Calculated properties

According to r2SCAN+rVV10, neutral interstitial Pb (Pb_i) in PbBi4Te7 [P-3m1, No. 164] (36-atom supercell, elemental reference states) (remark: doubtful: it includes the strain energy of another functional's geometry) has a formation energy of 1.5 eV.
According to DFT-PBEsol, a P substitutional on Se (P_Se) in PdTeSe [P3m1, No. 156] (with 16.7% phosphorus) has an a-axis length of 3.890 Å, a unit-cell parameter c of 4.833 Å, a ⟨d_NN⟩ (dopant site, 3-fold coordination) of 2.443 Å and a relative change in volume per atom of -1.710 %.
At the PBEsol+U level, C substituting for N (next to 3 Al) in Al3V3N8 [R3] (6.25% C) shows a total spin moment per cell of 1 μ_B and a maximum local spin moment of 0.319 μ_B.
At the DFT-r2SCAN level, AlGa3P2As2 [Pm, No. 6] (remark: doubtful: it includes the strain energy of another functional's geometry) shows a formation energy referenced to the Pmn21 phases of Al2PAs and Ga2PAs of -2.719 meV atom⁻¹.